Simulation summary

Within r2SCAN+rVV10, the antipolar Pbca phase of Hf₀.₅Zr₀.₅O₂ with Mg and Ta substituted on 6.25% and 12.5% of the cation sites, respectively (fully relaxed, single Hf₁₃Zr₁₃Ta₄Mg₂O₆₄ SQS) is found to have a CN_eff(Ta) of 6.6, an average bond length of Ta of 2.044 Å, a CN_eff(Hf) of 6.8, an average bond length of Hf of 2.131 Å, a CN_eff(Zr) of 6.7 and an average bond length of Zr of 2.141 Å. Within HISS, an Se-for-As substituted dangling-bond site (one As, one Ga and one In back-bond) near the interface of Al₂O₃ on the As-terminated In₀.₅Ga₀.₅As(001) surface (1.3 Å deep in In₀.₅Ga₀.₅As, measured from interface 2, its As-terminated (001) bottom face adjoining Al₂O₃) (remark: one site in one model; not checked against measurements) is found to have a passivation reaction energy (negative if exothermic) exchanging atoms with trigonal Se and grey As (Fermi level at mid-gap of In0.5Ga0.5As) of -0.84 eV. Si on La's site next to Y on La's site in hexagonal La2O3 (space group P-3m1) (charge 0, spin 1/2, about Cs symmetry, nucleus: Y with 7 O at 2.19 to 2.96 Å and 1 Si at 3.19 Å, part of the defect and with the most spin) was studied in HSE06 (remark: this charge is never the stable one), where its Voronoi atomic spin population ρ equals 0.128 electrons, its s-projected spin magnetization within the atom's PAW sphere equals 0.005 electrons, its integrated p spin density inside the atomic PAW sphere equals 0.010 electrons, its d-projected spin magnetization within the atom's PAW sphere equals 0.083 electrons and its f-electron spin density integrated over the atomic PAW sphere equals 0.003 electrons. Within rev-vdW-DF2, SiH₂I₂(ad) → SiHI₂(ad) + H(ad) on Ni/Si-terminated NiSi(111) precovered with 6.9 × 10¹⁴ Cl atoms/cm² (slab cell with a surface area of 1.16 nm²) (remark: this method missed its lab check on clean surfaces' barriers; the layer rearranges into a higher form than its reference, and a lower one may exist) is found to have a reverse barrier height, E_b,rev, from products at infinite separation on the surface of 0.52 eV.